Calculated properties

Task: estimate the rMS-RPBEl result for the (110) surface of Ti2WAl (P4/mmm) (11.4 Å film).
Answer: near-Fermi-level density of states (DOS, window half-width ≈ 0.2 eV) 0.885 states/eV per atom

Q: What does LDA give for Ti5Te4 (I4/m)?
A: The near-Fermi-level density of states (DOS, window half-width ≈ 0.2 eV) is 0.789 states/eV per atom.

Q: What does PBEsol give for a (100) film of CrB (about 9 Å thick, with W for the outermost Cr)?
A: The near-Fermi-level density of states (DOS, window half-width ≈ 0.2 eV) is 0.603 states/eV per atom.

Q: What does r2SCAN give for Au4 Pd3(010) surface (Immm, No. 71) (3.9 Å thick film)?
A: The near-Fermi-level density of states (DOS, window half-width ≈ 0.2 eV) is 0.604 states/eV per atom.

Task: estimate the PBEsol result for a (10-10) film of Al3 Co1 Ni2 Zr3 (about 12 Å thick, orientation given in the ordered crystal's axes, with platinum in place of the outermost nickel).
Answer: near-Fermi-level density of states (DOS, window half-width ≈ 0.2 eV) 0.793 states/eV per atom

Q: What does BEEF-vdW give for Cr1 N2 Nb2 Ru1(110) surface (P4mm, No. 99) (8.5 Å thick film)?
A: The near-Fermi-level density of states (DOS, window half-width ≈ 0.2 eV) is 0.783 states/eV per atom.

Q: What does r2SCAN give for Cu1 Ni2 Ru1(11-20) surface (R3m, No. 160) (7.7 Å thick film)?
A: The near-Fermi-level density of states (DOS, window half-width ≈ 0.2 eV) is 0.886 states/eV per atom, the spin polarization near the Fermi level is -30.05 % and the maximum site-projected spin moment is 1.542 μB.

Q: What does SOGGA give for Mo1 Nb1 W2(110) surface (Fm-3m, No. 225) (4.5 Å thick film)?
A: The near-Fermi-level density of states (DOS, window half-width ≈ 0.2 eV) is 1.027 states/eV per atom.